Computed values

When HfCl4 adsorbed on the clean m-WO3(001) surface (not dissociated, surface concentration 0.92E14 cm-2) is calculated with r2SCAN+rVV10, the shortest bond from adsorbate Cl to surface W is 2.78 Å, the shortest bond from adsorbate Hf to surface O is 2.29 Å and the largest change in Hf–Cl bond distance upon adsorption is 0.159 Å. We ran B3LYP-D4/C-PCM with no outer waters on aqueous-phase S2O3²⁻ (singlet; ligand, in any protonation state: thiosulfate) and found that its vibrational zero-point energy is 34.1 kJ mol⁻¹. When a Ga atom (bonded to 4 O at 1.83 to 1.89 Å) (the lower in coupling of 2 such) in amorphous In-Ga-Zn-O (In:Ga:Zn = 3:1:1) (sample 1, generated by quenching, no defect introduced) is calculated with DFT-r2SCAN (remark: such values missed their lab check; a learned potential made the glass), the ⁷¹Ga NMR quadrupolar coupling parameter C_Q is 15.8 MHz and the asymmetry η_Q of the quadrupole coupling tensor is 0.62. We ran harmonic transition-state theory on rev-vdW-DF2 on *CF2O → *CFO + *F over W(110) (remark: this method missed its lab check on barriers; the saddle is mainly another motion than the bond's breaking) and found that its log10 of the forward rate coefficient in s⁻¹ at 200 °C is 9.9, its log10 of the forward rate coefficient in s⁻¹ at 300 °C is 10.3, its log10 of the forward rate coefficient in s⁻¹ at 400 °C is 10.6, its lg(k_rev/s⁻¹) at 300 °C, site-normalised, unit coverages is -6.7 and its log10 of the reaction probability per incident gas molecule at 300 °C is 0.0.